Compound	Symmetry	Case	Method	Remark	Substitution energy E_sub [eV]
Li₂CdSiO₄	Pmn2₁	boron substituting for silicon, 1 in 4	HSE06	doubtful: it includes the strain energy of another functional's geometry	4.47
beta-Y₂Si₂O₇	-	bismuth substituting for yttrium, 1 in 6	r2SCAN+rVV10	-	6.91
Mn3Co2Pt2Ni5	Pm	Ag substituting for Pt (next to 4 Co, 4 Mn, 2 Ni and 2 Pt), 1 in 4	r²SCAN	doubtful: the cell isn't fully relaxed	1.48
Ti₃Ge	I4/mmm	gallium substituting for germanium, 1 in 9	HSE06	-	0.28
ilmenite CdSnO₃	R3̄	carbon substituting for oxygen, 1 in 24	OFR2	doubtful: it includes the strain energy of another functional's geometry	7.23
wurtzite CdSe	-	copper substituting for cadmium, 1 in 18	r2SCAN+D3(BJ)-ATM	doubtful: it includes the strain energy of another functional's geometry	1.82
Zr₃Ti₃Sn₂Si	P6̄2m	manganese substituting for zirconium, 1 in 9	SevenNet-0 (machine-learned potential)	-	1.39
HfZr3TiN5	I4mm	O substituting for N (next to 4 Hf and 2 Zr), 1 in 25	PBEsol	-	-1.14
SrAgCu2Sb2	P-3m1	Ga substituting for Sb, 1 in 8	PET-OMat-S (machine-learned potential)	-	0.30
Ta₃Ni	Pm3̄n	iron substituting for nickel, 1 in 8	r²SCAN	-	0.43
LiNbO3-type ZnTiO₃	R3c	sodium substituting for zinc, 1 in 8	r²SCAN	-	1.41
CaAu2In	P63/mmc	Ga substituting for In, 1 in 8	HSE06	-	0.16
NiSi	Pmmn	tin substituting for silicon, 1 in 16	r²SCAN	-	1.88
NbW₃CN₃	P6̄m2	tantalum substituting for tungsten, 1 in 9	r²SCAN	-	-1.96
Ti₅Ni₇	P3̄m1	palladium substituting for nickel (12-fold site), 1 in 21	PET-OMat-S (machine-learned potential)	-	0.05
AgAlS₂	P3m1	lead substituting for aluminum, 1 in 9	PBEsol	-	3.00